{"formula": "2nd TS for Si-Ge cleavage with OH⁻(aq) as the etching species and the SiH₂(GeH₃)-GeH₃ cluster standing in for SiGe", "case": "2 further explicit waters, etchant at 1 mol/L, associative path; at this point: Si-Ge breaks", "xc": "B3LYP-D4/C-PCM", "silicon–germanium separation along the bond to the leaving group [Å]": 2.820, "abs(ν_imag) [cm^-1]": 57}
{"formula": "wurtzite AlN", "sg": "P6₃mc", "case": "nearest-neighbor Hf_Al–Si_Al pair, charge -1, spin 1/2, about Cs symmetry, nucleus: Si with 3 N at 1.85 to 1.87 Å and 1 Hf at 2.58 Å, part of the defect, 2.58 Å from the atom with the most spin", "xc": "PBEsol on HSE06 geometries", "remark": "the isotropic part lacks core polarization", "isotropic ²⁹Si hyperfine parameter A_iso [MHz]": 77.1, "axial spin-dipolar term b of the ²⁹Si A-tensor (A∥ = a_iso + 2b) [MHz]": -9.86}